| formula | symmetry | system | functional | result |
|---|---|---|---|---|
| CrTaN2 | Cm | on the lattice of CrMoN2 | AM05 | magnetic moment per atom 0.1 μB/atom |
| Al4FeHgS8 | F-43m, No. 216 | - | MACE-MPA-0 (machine-learned potential) | lowest Γ-point phonon frequency excluding acoustic modes (imaginary reported as negative) 68.28 cm-1 |